First-principles data

compound & symmetry & case & theory & remark & result \\
\hline
KMg$_{2}$F$_{5}$ & Immm, orthorhombic & cell parameters taken from KCd$_{2}$F$_{5}$ & PBEsol & doubtful & hole effective mass (harmonic mean over directions) 3.451 mₑ \\
rhombohedral elemental sulfur & R$\bar{3}$, rhombohedral & +1.5% isotropic strain within the (0001) plane & rev-vdW-DF2 & - & hole effective mass (harmonic mean over directions) 2.173 mₑ; E$_{strained}$ − E$_{unstrained}$ 0.696 meV per atom; average in-plane stress (σ$_{xx}$ + σ$_{yy}$)/2 (tensile > 0) 0.535 GPa \\